First-principles data

compound	case	functional	remark	result
a 3-atom Mo cluster on Si(100)-(2×1), with one Cl on each dimer atom	lowest form found, including any reaction with the surface	rev-vdW-DF2	the same calculation in r2SCAN+rVV10 missed its lab check; an atom lies within the surface; includes the cost of raising sunken adatoms to the surface; it reacts with the surface, and a lower structure may well be missing	binding energy per atom against isolated adatoms (positive if bound) 1.26 eV
Fe_5 cluster on uncovered β-Si3N4(0001)	minimum-energy configuration found, non-reacted with the surface	rev-vdW-DF2	the same calculation in r2SCAN+rVV10 missed its lab check; the surface is metastable, as it has a lower form	binding energy per atom against isolated adatoms (positive if bound) -0.18 eV; energy per atom relative to the bulk metal 0.61 eV; binding energy per atom against free atoms (positive if bound) 4.43 eV; energy to split into adsorbed clusters of 3 and 2 atoms -0.80 eV
RuAl(110)-supported W_4 cluster (bare support)	minimum-energy configuration found, non-reacted with the surface	r2SCAN+rVV10	this method missed its lab check; the program warned about an electronic state; the slab's magnetism may be an artefact	binding energy per atom against isolated adatoms (positive if bound) 0.29 eV; energy to detach one atom as an isolated adatom 0.58 eV; energy per atom relative to the bulk metal 1.81 eV; binding energy per atom against free atoms (positive if bound) 6.54 eV; energy to split into adsorbed clusters of 2 and 2 atoms 0.54 eV